product complex of the gas-phase ligand exchange Ir(acac)(cod) + BH3 → IrH(cod) + BH2OC(CH3)(CHC(CH3)(O)), singlet; acac: acetylacetonate, cod: 1,5-cyclooctadiene by ωB97X-D3(BJ) → Ir–O distance (bond broken in the reaction) 2.87 Å, iridium-oxygen bond order from Mayer analysis for the bond that the reaction breaks 0.00, B–H distance (bond broken in the reaction) 3.24 Å, boron-hydrogen bond order from Mayer analysis for the bond that the reaction breaks 0.00, Ir–H separation for the bond created by the reaction 1.65 Å, Mayer bond order of the Ir–H bond formed in the reaction 0.81
product complex of the gas-phase ligand exchange Ir(acac)(cod) + AlH3 → IrH(cod) + AlH2(acac), singlet; acac: acetylacetonate, cod: 1,5-cyclooctadiene by ωB97X-D3(BJ) → Ir–O distance (bond broken in the reaction) 3.43 Å, iridium-oxygen bond order from Mayer analysis for the bond that the reaction breaks 0.00, Al–H distance (bond broken in the reaction) 2.03 Å, aluminum-hydrogen bond order from Mayer analysis for the bond that the reaction breaks 0.25, Ir–H separation for the bond created by the reaction 1.66 Å, Mayer bond order of the Ir–H bond formed in the reaction 0.68
the transition state of the gas-phase protolysis Ir(acac)(CO)2 + N2H4 → Ir(NH2NH)(CO)2 + Hacac, singlet path; Hacac: acetylacetone (enol), acac: acetylacetonate by ωB97X-D3(BJ) → bond-breaking Ir···O distance 2.08 Å, Ir-O Mayer bond order (breaking bond) 0.34, bond-breaking H···N distance 2.34 Å, H-N Mayer bond order (breaking bond) 0.07, bond-forming Ir···N distance 2.02 Å, Ir–N Mayer bond order (forming bond) 0.75
transition state of the gas-phase protolysis Ir(acac)(CO)2 + HCOOH → Ir(HCOO)(CO)2 + Hacac, singlet path; Hacac: acetylacetone (enol), acac: acetylacetonate by ωB97X-D3(BJ) → bond-breaking Ir···O distance 2.10 Å, Ir-O Mayer bond order (breaking bond) 0.38, bond-breaking H···O distance 1.22 Å, H-O Mayer bond order (breaking bond) 0.49, bond-forming Ir···O distance 2.12 Å, Ir–O Mayer bond order (forming bond) 0.35
the transition state of the gas-phase protolysis Ir(acac)(CO)2 + H2O2 → Ir(OOH)(CO)2 + Hacac, singlet path; Hacac: acetylacetone (enol), acac: acetylacetonate by ωB97X-D3(BJ) → bond-breaking Ir···O distance 2.04 Å, Ir-O Mayer bond order (breaking bond) 0.44, bond-breaking H···O distance 1.10 Å, H-O Mayer bond order (breaking bond) 0.68, bond-forming Ir···O distance 2.09 Å, Ir–O Mayer bond order (forming bond) 0.42
gaseous Ir(acac)(chd)⁻, doublet, anion of: (acetylacetonato)(1,3-cyclohexadiene)iridium by ωB97X-D3(BJ) → Ir–O distance (center to ligand) 2.020 Å, shortest central atom–ligand distance d(Ir–C) 2.057 Å, center-to-ligand d_max(Ir–C) 2.096 Å, O–Ir–O interatomic angle 90 degrees, O-Ir-chd angle 135 degrees
reactant complex of the gas-phase protolysis Ir(acac)3 + HCl → Ir(acac)2Cl + Hacac, singlet; Hacac: acetylacetone (enol), acac: acetylacetonate by ωB97X-D3(BJ) → Ir–O distance (bond broken in the reaction) 2.02 Å, iridium-oxygen bond order from Mayer analysis for the bond that the reaction breaks 1.05, H–Cl distance (bond broken in the reaction) 1.31 Å, hydrogen-chlorine bond order from Mayer analysis for the bond that the reaction breaks 0.91, Ir–Cl separation for the bond created by the reaction 4.43 Å, Mayer bond order of the Ir–Cl bond formed in the reaction 0.00